DFT results

* amorphous In-Zn oxide (In:Zn = 5:1), O atom (neighbours Zn at 1.89 Å (which has 4 O), In at 2.06 Å (5 O), In at 2.16 Å (4 O), In at 2.45 Å (6 O); 2.31 Å from the defect) at an O vacancy holding one H (charge +1; as H on metal; the missing O was bonded to 3 In; nearest metals In at 2.1 Å, In at 2.3 Å, In at 2.4 Å, Zn at 3.1 Å and In at 3.8 Å): DFT (r2SCAN) (remark: such values missed their lab check; a learned potential made the glass) ¹⁷O quadrupolar coupling constant C_Q -1.50 MHz, quadrupolar asymmetry parameter ηQ 0.75